Simulation summary

Q: What does r2SCAN+D4 give for NOBrF6 (space group No. 1)?
A: The formation energy is -0.8 eV per atom.

Q: What does HSE06 give for LiLaO(OH)2 (space group No. 4) (remark: without LO-TO splitting)?
A: The highest zone-center phonon is 3795 cm⁻¹.

Q: What does r2SCAN give for ScZr (space group No. 221) (remark: the magnetic order is undecided)?
A: The largest atomic moment is 0.37 μB, the magnetisation is 0.00 T, the size of the spin polarisation at Fermi level is 0.0 % and the lead of parallel spins over the best other order is -1 meV per magnetic atom.

Task: estimate the rev-vdW-DF2 result for CCl4 (space group No. 217).
Answer: density 1.88 g/cm³

Task: estimate the anisotropic Eliashberg theory in PBEsol result for IrCd4 (space group Im-3m).
Answer: superconducting temperature by anisotropic Eliashberg theory 0.7 K

Task: estimate the r2SCAN result for TiMoP4 (space group No. 8).
Answer: formation energy -0.7 eV per atom

Task: estimate the PBEsol result for SrMgHg2 (space group Fm-3m) (wavelength: 633, thickness: 10).
Answer: least plasma energy over polarisations 6.38 eV, reflectance at 633 nm 83 %, plasmonic quality −ε1/ε2 at 633 nm 2.43, lightness L* 90, redness a* -5 and yellowness b* 26

Q: What does r2SCAN give for half-Heusler MgCuSb?
A: The share of sunlight that a flat surface absorbs is 57 %, the plasmonic quality −ε1/ε2 at 555 nm is 0.00, the reflectance at 555 nm is 47 %, the transmittance of daylight through a film 10 nm thick is 24 %, the contrast of the reflectance between polarisations at 555 nm is 0 points and the ratio of the second-greatest to the greatest of the three principal plasma energies is 1.

Q: What does r2SCAN give for BaThO3 (space group No. 62)?
A: The magnetic moment is 0.0 μB per atom.

Task: estimate the PBEsol result for LaIr2In6Ga3 (space group No. 191).
Answer: density 9.29 g/cm³ and states at Fermi level 0.34 per eV per atom

Q: What does r2SCAN+rVV10 give for SbCl4F (space group No. 82)?
A: The theoretical Kane energy of the transition across the least direct gap is 0.03 eV.

Task: estimate the r2SCAN result for Ca5Si2N6 (space group C2/m).
Answer: theoretical least direct gap 3.08 eV

When Ca2RuH6 (Fm-3m) is measured, the density is 3.32 g/cm³ (fluorite-type metal lattice).
Q: What does r2SCAN give for Ca2RuH6 (space group No. 225)?
A: The density is 3.35 g/cm³, the energy above competing phases is -265 meV/atom and the cohesive energy is 3.43 eV/atom.

Q: What does a learned potential, harmonic, on a structure that the potential relaxed and DFT didn't give for KBSe2 (space group C2/c) (element: K)?
A: The lowest optical phonon at Γ (negative if imaginary) by a learned potential is 35 cm⁻¹, the highest phonon at Γ without the LO shift by a learned potential is 691 cm⁻¹, the lowest phonon among the waves that double the cell (negative if imaginary) by a learned potential is 19 cm⁻¹, the top of the phonon spectrum by a learned potential is 692 cm⁻¹, the mean phonon frequency by a learned potential is 250 cm⁻¹ and the ratio of the lowest phonon gap's upper edge to its lower (1 if there is no gap) by a learned potential is 1.1.

Q: What does the Bethe-Salpeter equation (on r2SCAN's bands) give for ZnC2H6 (space group No. 58)?
A: The binding energy of the lowest singlet exciton by the Bethe-Salpeter equation is 1.589 eV, the height of the first bright exciton above the lowest singlet is 413 meV, the separation of the lowest singlet from the first that isn't dark is 413 meV, the total oscillator strength of the first bright exciton is 5.48 per nm³, the best-polarised oscillator strength of the first bright exciton is 16.4 per nm³ and the height of the lowest singlet exciton above the lowest triplet is 225.2 meV.

Q: What does r2SCAN give for Rb2Se3 (space group Cmc21)?
A: The magnetic moment is 0.0 μB per atom.